Calculated properties

Within DFT-PBEsol, Mn5CoNi (R3m) is found to have an average DOS within approximately ±0.2 eV of the Fermi level of 1.435 states/eV per atom.
tetragonal Cs2IrCl4IBr (No. 107) was studied in DFT-PBEsol, where its average DOS within approximately ±0.2 eV of the Fermi level equals 0.866 states/eV per atom, its spin polarization near E_F equals -53.60 % and its largest local magnetic moment (spin contribution) equals 0.519 μ_B.